{"compound": "a-SiO2 (4.1 OH/nm²)", "system": "reaction CCTBA → Co2(CO)5(C6H10)* + CO (CCTBA = dicobalt hexacarbonyl tert-butylacetylene), surface cell area 1.45 nm², p = 10 Pa", "method": "transition-state theory on HSE06-D3(BJ)//r2SCAN+rVV10", "remark": "r2SCAN+rVV10 missed its lab check on sticking probabilities; an approximate top, which may be no true saddle; an unconfirmed saddle; its electronic state is in doubt; one patch of a glass that a learned potential made; the saddle may be that of another motion; the slab has a lower form; with estimated vibrations", "log10 of the rate constant from the adsorbed state in s⁻¹ at 250 °C": 0.8, "log10 of the back-reaction rate constant in s⁻¹ at 250 °C": 11.4, "log10 of the reaction probability per surface collision at 250 °C": -8.7}
{"compound": "bare a-Al2O3", "system": "reaction Ru(tmm)(CO)3 → Ru(tmm)(CO)2* + CO (Ru(tmm)(CO)3 = tricarbonyl(trimethylenemethane)ruthenium) at a full inhibitor layer of aniline (bound by aniline → C6H6N* + H*; 2.7 per nm²), less one molecule per cell,, lateral cell area: 1.11 nm²", "method": "r2SCAN+rVV10", "remark": "an unconfirmed saddle; one patch of a glass that a learned potential made", "reacting Ru-O distance at the transition state [Å]": 2.72, "reacting Ru-C distance at the transition state [Å]": 2.74}
{"compound": "hydroxylated monoclinic ZrO2(-111), with 4.5 bridging OH per nm², carrying the product of O-H* + Ru(dmpd)2 → O-Ru(dmpd)* + Hdmpd", "system": "reaction Ru(dmpd)* + H2 → RuH* + Hdmpd, surface cell area 1.33 nm², p = 10 Pa", "method": "transition-state theory on HSE06-D3(BJ)//r2SCAN+rVV10", "remark": "not checked against measurements; includes a rearrangement of the surface; the precursor's own reaction is doubtful; with estimated vibrations", "log10 of the rate constant from the adsorbed state in s⁻¹ at 250 °C": 5.7}
{"compound": "bare Cu(111)", "system": "reaction [C5H4N]* + HfCp2Me2 → Me* + [C5H4N]Hf(C5H5)2Me* (HfCp2Me2 = bis(cyclopentadienyl)dimethylhafnium) at a full inhibitor layer of pyridine (bound by pyridine → C5H4N* + ½ H2; 4.7 per nm²), less one molecule per cell,, 1.48 nm² cell, gas at 10 Pa", "method": "transition-state theory on r2SCAN+rVV10", "remark": "not checked against measurements; an unconfirmed saddle; with estimated vibrations", "log10(ν / s⁻¹) of the reaction out of the adsorbed state at 250 °C": 12.0, "log10 of the rate constant from the adsorbed state in s⁻¹ at 250 °C": -12.5}
{"compound": "bare W(110)", "system": "reaction [C6H5O]* + MoCl5 → Cl* + [C6H5O]MoCl4* at a full inhibitor layer of phenol (bound by phenol → C6H5O* + ½ H2; 2.7 per nm²), 1.48 nm² cell, gas at 10 Pa", "method": "transition-state theory on rev-vdW-DF2//r2SCAN+rVV10", "remark": "not checked against measurements; with estimated vibrations", "common logarithm of the net per-site reaction rate in s⁻¹ at 250 °C, competition from other reactions ignored": 4.1, "common logarithm of the net per-site reaction rate in s⁻¹ at 400 °C, competition from other reactions ignored": 4.1, "common logarithm of the net per-site reaction rate in s⁻¹ at 550 °C, competition from other reactions ignored": 3.9}
{"compound": "a-HfO2 (6.7 OH/nm²)", "system": "HfCl4 adsorbed on a full inhibitor layer of 1-hexyne (bound by BuCCH + OH* → C6H9* + H2O; 5.0 per nm²), less one molecule per cell,, lateral cell area: 1.19 nm²", "method": "transition-state theory on optB88-vdW//r2SCAN+rVV10", "remark": "not checked against measurements; it binds more strongly between the inhibitors; one patch of a glass that a learned potential made; rates may be too high at low temperature; with estimated vibrations", "activation energy for molecular desorption from the Arrhenius equation at 250 °C [eV]": 0.67, "base-10 logarithm of the rate constant for desorption of the intact molecule in s⁻¹ at 150 °C": 8.5, "base-10 logarithm of the rate constant for desorption of the intact molecule in s⁻¹ at 250 °C": 10.0, "base-10 logarithm of the rate constant for desorption of the intact molecule in s⁻¹ at 350 °C": 11.1}
{"compound": "clean (0001) surface of ruthenium", "system": "reaction Rh(acac)3 → C15H20O6Rh* + H* (by C-H scission; Rh(acac)3 = tris(acetylacetonato)rhodium) at a full inhibitor layer of aniline (bound by aniline → C6H6N* + ½ H2; 1.9 per nm²), lateral cell area: 1.57 nm²", "method": "optB88-vdW//r2SCAN+rVV10", "remark": "not checked against measurements", "E_TS − E(separated reactants) [eV]": -0.19, "activation energy E_a referenced to the adsorbed state [eV]": 0.98, "shift of the transition-state energy by the inhibitor, inhibited less uninhibited surface, each at its best site [eV]": 2.31, "adsorbed-product state energy with respect to the isolated reactants [eV]": -0.92}
{"compound": "disordered RuO2 layer on Ru(0001), with 3.8 OH per nm² (a model of ruthenium's native oxide)", "system": "reaction C5H7O2* + H2 → Hacac + H* at a full inhibitor layer of acetylacetone (enol) (bound by Hacac + OH* → C5H7O2* + H2O; 2.5 per nm²), 1.57 nm² cell", "method": "r2SCAN+rVV10", "remark": "one patch of a glass that a learned potential made", "H–O separation at the saddle point for the bond that forms [Å]": 1.93, "interatomic H–H distance at the TS for a bond that breaks [Å]": 0.76, "smallest of the 3 scissile oxygen–ruthenium bond distances at the transition state [Å]": 2.10, "longest oxygen–ruthenium distance in the transition state among the 3 such bonds broken in the reaction [Å]": 3.00, "lower limit of the transition-state imaginary frequency [cm-1]": 361, "zero-point energy correction to the transition-state energy relative to the separated reactants [eV]": 0.07}
{"compound": "bare Mo(110)", "system": "MoF6 adsorbed on a full inhibitor layer of pyridine (bound by pyridine → C5H4N* + ½ H2; 4.6 per nm²), 1.54 nm² cell", "method": "transition-state theory on optB88-vdW//r2SCAN+rVV10", "remark": "not checked against measurements; each molecule is taken to wait as the bound ion; the adsorbed precursor is ionized, so this holds only at about one per cell; with estimated vibrations", "activation energy for molecular desorption from the Arrhenius equation at 400 °C [eV]": 2.13, "base-10 logarithm of the rate constant for desorption of the intact molecule in s⁻¹ at 250 °C": -5.2, "base-10 logarithm of the rate constant for desorption of the intact molecule in s⁻¹ at 400 °C": -0.6, "base-10 logarithm of the rate constant for desorption of the intact molecule in s⁻¹ at 550 °C": 2.3}
{"compound": "amorphous Si3N4 with 4.3 NH2 and 4.3 NH per nm²", "system": "MoCl5 adsorbed on a full inhibitor layer of phenol (bound by phenol → C6H5O* + H*; 1.7 per nm²), less one molecule per cell,, 1.16 nm² cell", "method": "transition-state theory on r2SCAN+rVV10", "remark": "not checked against measurements; its electronic state is in doubt; one patch of a glass that a learned potential made; the slab has a lower form; with estimated vibrations", "activation energy for molecular desorption from the Arrhenius equation at 400 °C [eV]": 1.49, "log10 of the pre-exponential factor for molecular desorption in s⁻¹ at 400 °C": 19.2, "base-10 logarithm of the rate constant for desorption of the intact molecule in s⁻¹ at 250 °C": 4.8, "base-10 logarithm of the rate constant for desorption of the intact molecule in s⁻¹ at 400 °C": 8.0, "base-10 logarithm of the rate constant for desorption of the intact molecule in s⁻¹ at 550 °C": 10.1}
{"compound": "bare TiN(100)", "system": "reaction [C4H9S]* + GaMe3 → Me* + [C4H9S]GaMe2 (GaMe3 = trimethylgallium) at a full inhibitor layer of butanethiol (bound by BuSH → C4H9S* + ½ H2; 5.6 per nm²), less one molecule per cell,, 1.78 nm² cell", "method": "optB88-vdW//r2SCAN+rVV10", "remark": "not checked against measurements; in the adsorbed product the ligand only bridges to the surface; the reference layer relaxed to a lower form", "adsorbed-product state energy with respect to the isolated reactants [eV]": 0.21}
{"compound": "Cu2O(100) model of the Cu native oxide, with 5.6 bridging OH sites per nm²", "system": "reaction O-[C6H11]* + Ru(EtCp)2 → O-Ru(EtCp)* + [C6H11]EtCp (Ru(EtCp)2 = bis(ethylcyclopentadienyl)ruthenium) at a full inhibitor layer of 3-hexyne (bound by hexyne + H* → C6H11*; 2.8 per nm²), surface cell area 1.43 nm², p = 10 Pa", "method": "transition-state theory on optB88-vdW//r2SCAN+rVV10", "remark": "not checked against measurements; from a constrained structure, not a true saddle; the final products' energy is unknown; with estimated vibrations", "common logarithm of the net per-site reaction rate in s⁻¹ at 150 °C, competition from other reactions ignored": -49.3, "common logarithm of the net per-site reaction rate in s⁻¹ at 250 °C, competition from other reactions ignored": -40.0, "common logarithm of the net per-site reaction rate in s⁻¹ at 350 °C, competition from other reactions ignored": -33.6}